{"compound": "rhombohedral MoTiC2", "space_group": "R-3m, No. 166", "system": "neutral vacant Ti site, 28-atom simulation cell", "method": "DFT-PBE", "mean outward shift of the defect site's first shell of neighbours [Å]": 0.022, "largest shift of a host atom [Å]": 0.152}